Calculations on the gas-phase ion-pair formation e⁻ + Hf(NH2)(NMe2)2 → Hf(NMe2)2⁺ + NH2⁻ + e⁻ with r2SCAN-D4//ωB97X-D3(BJ) (remark: not checked against measurements) yield a thermochemical threshold E$_{th}$(0 K) of 9.43 eV.
With rev-vdW-DF2, we obtain for the reaction of Ir(acac)2* with O* to form Ir(CH$_{3}$C(O)CC(CH$_{3}$)O)(acac)* and OH* on the Ir(211) surface (acac: acetylacetonate) (remark: this method puts whole depositions too far uphill) a reaction energy at infinite separation of the adsorbed species of -0.28 eV.